First-principles data

Calculations on an Y dopant on a Zn site (Y_Zn) in cubic MgZn3Se4 (space group P-43m) (an ordered alloy) with HSE06 yield a distance from the Y atom to its nearest neighbour, Se (charge +1) of 2.69 Å and a displacement of the Y atom from the lattice site (charge +1) of 0.02 Å.